1. the reaction NH2* + O* → NH* + OH* on Al-terminated Al3Ta(110): r²SCAN+rVV10//rev-vdW-DF2 (remark: not checked against measurements) surface reaction energy ΔE, each adsorbate in its own cell 0.40 eV
2. the reaction COH* → CO* + H* on Si-terminated TaSi2(10-12): RPBE//rev-vdW-DF2 (remark: not checked against measurements) surface reaction energy ΔE, each adsorbate in its own cell -0.92 eV
3. elementary step CCHCH(O)CC* + * → CCCHO* + CHC* on Ru(10-15): RPBE//rev-vdW-DF2 (remark: not checked against measurements) surface reaction energy ΔE, each adsorbate in its own cell -1.02 eV
4. bare TiC(100), etch step HCl(g) → Cl (on 1 Ti) + H (on 1 C) (HCl breaking its H-Cl bond), 1.21 nm² cell: r²SCAN+rVV10 (remark: not checked against measurements) ΔE_rxn (separated reactants → product) -1.28 eV
5. the reaction TiCpCl3* + Al(CH3)2Cl* → TiCpCl2* + Al(CH3)2Cl2* on Al-terminated Al3Ti(110): optB88-vdW//rev-vdW-DF2 (remark: this method puts whole depositions too far uphill; an adsorbate has partly split) surface reaction energy ΔE, each adsorbate in its own cell -1.01 eV
6. amorphous Al2O3 with 7.2 OH/nm², reaction O-[C4H12NSi]* + WF6 → O-WF5* + [C4H12NSi]F at a full inhibitor layer of bis(dimethylamino)dimethylsilane (bound by SiMe2(NMe2)2 + H* → SiC4H12N* + C2H7N; 1.8 per nm²), A = 1.11 nm² per cell: r²SCAN+rVV10 (remark: not checked against measurements; one patch of a glass that a learned potential made; the slab has a lower form) energy change of reaction from isolated reactants to adsorbed products -1.16 eV, reaction energy between isolated reactants and isolated products -0.58 eV
7. wurtzite CoO(0001) with 5.7 bridging OH per nm² (a model of cobalt's native oxide), reaction RuCp2 → Ru(C5H5)* + C5H5* (RuCp2 = bis(cyclopentadienyl)ruthenium), 1.40 nm² cell: r²SCAN+rVV10 (remark: not checked against measurements) energy change of reaction from isolated reactants to adsorbed products 0.46 eV
8. Ge(001)-(2×1) with all other surface sites capped by H, reaction Cl* + H* → HCl(g) (recombinative desorption; both atoms leave one Ge atom) with both atoms from the first of two neighbouring top atoms that aren't dimerised (GeH-Cl and SnH-H), A = 2.56 nm² per surface cell: RPBE//r²SCAN+rVV10 (remark: not checked against measurements) ΔE_rxn (separated products) 0.59 eV, surface reaction energy excluding product desorption 0.55 eV, desorption energy of the gas-phase product 0.05 eV
9. the reaction CCCCC* → CCCC* + C* on Si-terminated C54-TiSi2(111): optB88-vdW//rev-vdW-DF2 (remark: not checked against measurements; the surface itself rearranges) surface reaction energy ΔE, each adsorbate in its own cell 0.34 eV
10. surface reaction Rh(CH2CHCH2)2* + O* ⟶ Rh(CH2CHCH2)(CH2CHCH)* + OH* on the Rh(111) slab: RPBE//rev-vdW-DF2 (remark: this method puts whole depositions too far uphill) surface reaction energy ΔE, each adsorbate in its own cell -0.05 eV
11. otherwise H-covered 4H-SiC(0001), reaction Cl* + H* → HCl(g) (recombinative desorption) at two neighbouring top atoms (Si-Cl and Si-H), A = 0.98 nm² per surface cell: rev-vdW-DF2//r²SCAN+rVV10 (remark: not checked against measurements; its electronic state is in doubt) ΔE_rxn (separated products) 4.09 eV
12. silanol-terminated SiO2(101) in the α-cristobalite structure, αOH = 4.9 OH/nm² (single silanols only), reaction O-Sn(NMe2)3* → O-SnH(NMe2)2* + MeN=CH2 (β-hydride elimination; following O-H* + Sn(NMe2)4 → O-Sn(NMe2)3* + HNMe2; the grafted Sn is bonded to one O of the surface), A = 1.63 nm² per surface cell: HSE06-D3(BJ)//r²SCAN+rVV10 (remark: not checked against measurements) reaction energy including product desorption, at the best site found 1.40 eV
13. dissociation of adsorbed SiH2I2 into adsorbed SiH2I and adsorbed I on the Ru/Si-terminated (110) surface of CsCl-type RuSi: optB88-vdW//rev-vdW-DF2 (remark: not checked against measurements) surface reaction energy ΔE, each adsorbate in its own cell -0.76 eV
14. the reaction SiHCl3* → SiCl3* + H* on Ni/Si-terminated NiSi(111): r²SCAN+rVV10//rev-vdW-DF2 (remark: not checked against measurements) surface reaction energy ΔE, each adsorbate in its own cell -1.50 eV
15. amorphous Ta2O5 with 4.7 OH/nm², reaction [C2H5O]* + MoCl5 → Cl* + [C2H5O]MoCl4 at a full inhibitor layer of ethanol (bound by EtOH + OH* → C2H5O* + H2O; 4.7 per nm²), less one molecule per cell,, A = 1.27 nm² per cell: r²SCAN+rVV10 (remark: not checked against measurements; one patch of a glass that a learned potential made; the separated products may be too high; the slab has a lower form) reaction energy between isolated reactants and isolated products -0.34 eV
16. dissociation of adsorbed CH3CH2O into adsorbed CH3CHO and H on Co(0001): r²SCAN+rVV10//rev-vdW-DF2 (remark: not checked against measurements) surface reaction energy ΔE, each adsorbate in its own cell 0.35 eV
17. SiI2CH2CHCH2* dissociation to SiICH2CHCH2* + I* on Si-terminated RhSi(011), a MnP-type structure indexed with b < a < c: RPBE//rev-vdW-DF2 (remark: not checked against measurements) surface reaction energy ΔE, each adsorbate in its own cell -0.29 eV
18. clean TiN(100) surface, reaction [CH3O]* + Ru(PhEt)(Et-chd) → [CH3O]Ru(PhEt)* + Et-chd (Ru(PhEt)(Et-chd) = (1-ethyl-1,4-cyclohexadiene)(ethylbenzene)ruthenium) at a full inhibitor layer of trimethoxy(propyl)silane (bound by Si(nPr)(OMe)3 → SiC5H13O2* + CH3O*; 1.7 per nm²), A = 1.78 nm² per cell: rev-vdW-DF2//r²SCAN+rVV10 (remark: not checked against measurements; a spectator ligand has slipped on or left its metal; the separated products may be too high) reaction energy between isolated reactants and isolated products 0.86 eV
19. reaction Al(CH3CH(CH2)CH3)(CH3CH(CH3)O)* → Al(CH3CH(CH3)O)* + CH3CH(CH2)CH3* on Al-terminated γ-TiAl(110): RPBE//rev-vdW-DF2 (remark: this method puts whole depositions too far uphill) surface reaction energy ΔE, each adsorbate in its own cell 0.59 eV
20. the reaction OC(O)CFO* → OC(O)CO* + F* on Cu(111): RPBE//rev-vdW-DF2 (remark: not checked against measurements) surface reaction energy ΔE, each adsorbate in its own cell 1.02 eV
21. (0001)-oriented LaF3 surface, ligand transfer F* + SiCl2(CH3)2 → Cl* + SiFCl(CH3)2, which hands Cl to a top La atom (originally bonded to 9 F), surface area of 1.33 nm² per cell: ωB97M-V//r²SCAN+rVV10 (remark: not checked against measurements; other bonds change too) ΔE (separated reactants → separated products) -0.62 eV, energy change from the separated reactants to the products as adsorbed, desorption not included -1.45 eV, desorption energy of the volatile product 0.83 eV
22. the reaction SiF4* → SiF3* + F* on Mo(111): r²SCAN+rVV10//rev-vdW-DF2 (remark: not checked against measurements) surface reaction energy ΔE, each adsorbate in its own cell -1.73 eV
23. monoclinic ZrO2(-111) with a bridging hydroxyl coverage of 4.5 OH/nm², reaction O-H* + O-Hf(C5H5)(NMe2)2* → (O)2Hf(C5H5)(NMe2)* + HNMe2 (later ligand exchange; following O-H* + HfCp(NMe2)3 → O-Hf(C5H5)(NMe2)2* + HNMe2; the grafted Hf is bonded to two O of the surface), A = 1.33 nm² per surface cell: rev-vdW-DF2//r²SCAN+rVV10 (remark: not checked against measurements) ΔE_rxn (separated products) 0.31 eV, reaction energy including product desorption, at the best site found 0.04 eV, surface reaction energy excluding product desorption -0.07 eV, desorption energy of the gas-phase product 0.37 eV
24. the reaction ScCp2Cl* + H* → ScCp2* + HCl* on Al/Sc-terminated Al3Sc(111): r²SCAN+rVV10//rev-vdW-DF2 (remark: this method puts whole depositions too far uphill) surface reaction energy ΔE, each adsorbate in its own cell 1.92 eV
25. decomposition of surface-bound CHNCH to surface-bound HCN and CH on silicon-terminated tetragonal MoSi2(112): r²SCAN+rVV10//rev-vdW-DF2 (remark: not checked against measurements; the surface itself rearranges) surface reaction energy ΔE, each adsorbate in its own cell -1.00 eV
26. dissociation of adsorbed CH3CH(CH3)O into adsorbed CH3C(CH3)O and H on W(110): optB88-vdW//rev-vdW-DF2 (remark: not checked against measurements) surface reaction energy ΔE, each adsorbate in its own cell -0.04 eV
27. the reaction CH3N(C)CH2CH2NC* → CH3N(C)CH2CHNC* + H* on Al/Co-terminated CoAl(110): RPBE//rev-vdW-DF2 (remark: not checked against measurements) surface reaction energy ΔE, each adsorbate in its own cell 0.21 eV
28. reaction (Cp)* → cyclo[CCHCHCHCH]* + H* on Al/Ni-terminated NiAl(110) precovered with 12.8 Al per nm², in-plane cell area 0.94 nm²: rev-vdW-DF2 (remark: not checked against measurements; the surface itself rearranges) surface reaction energy ΔE, each adsorbate in its own cell 0.51 eV
29. H-covered Si(001)-2×1, strained by +3.0% in its plane, reaction Sn (second layer) + Si (top layer) → Sn (top layer) + Si (second layer) (direct exchange between the top two layers; the two bonded atoms swap places directly, with no adatom or vacancy to help), 2.51 nm² cell: HSE06-D3(BJ)//r²SCAN+rVV10 (remark: not checked against measurements) reaction energy ΔE 0.17 eV
30. the reaction SiH4* + I* → SiH3* + HI* on Si-terminated TiSi(210) (axes b < c < a): r²SCAN+rVV10//rev-vdW-DF2 (remark: not checked against measurements) surface reaction energy ΔE, each adsorbate in its own cell 1.10 eV
31. the reaction cyclo[CH(SiCl2)CHCHCHCH]* → cyclo[CH(SiCl)CHCHCHCH]* + Cl* on Co/Si-terminated CoSi2(110): r²SCAN+rVV10//rev-vdW-DF2 (remark: not checked against measurements) surface reaction energy ΔE, each adsorbate in its own cell 0.13 eV
32. surface reaction Si2H6(ads) + F(ads) → SiH3SiH2(ads) + HF(ads) on Si-terminated IrSi(011) (lattice parameters b < a < c): r²SCAN+rVV10//rev-vdW-DF2 (remark: not checked against measurements; an adsorbate has partly split) surface reaction energy ΔE, each adsorbate in its own cell -0.55 eV